First-principles data

DFT (LDA) run on YSiGeNbS8 [No. 119] finished: calculated energy gap = 0.53 eV